Computed values

BeMgN3P (space group Cc, monoclinic) / r2SCAN / formation energy per atom -1.1 eV/atom
NaAg2F6 (space group C2/c) / r2SCAN / formation energy per atom -1.6 eV/atom
ordered Ba0.5Sr0.5Ge2 (space group P-3m1, trigonal) / r2SCAN / formation energy per atom -0.6 eV/atom
Cs2MgO46Si16V8 (space group P1, triclinic) / r²SCAN+U+rVV10 / formation energy per atom -2.9 eV/atom
O6Ru2V (space group P-421m, tetragonal) / r²SCAN+U / formation energy per atom -1.7 eV/atom
AgAu5Se3 (space group P63/mcm, hexagonal) / r²SCAN+rVV10 / formation energy per atom 0.1 eV/atom
FeIrNa2O6 (space group R3, rhombohedral) / r²SCAN+U / formation energy per atom -1.3 eV/atom
Ag2PtS4Zn (space group P1, triclinic) / r²SCAN+rVV10 / formation energy per atom -0.4 eV/atom
Ni6SiTi (space group Fm-3m, cubic) / r2SCAN / formation energy per atom -0.4 eV/atom
ordered NiSb0.5P0.5 (space group Pmmn, orthorhombic) / r²SCAN+rVV10 / formation energy per atom -0.3 eV/atom
AuMn5Pd2 (space group P4/mmm, tetragonal) / r2SCAN / formation energy per atom -0.3 eV/atom
GaSi (space group P-3m1, trigonal) / r2SCAN / formation energy per atom 0.3 eV/atom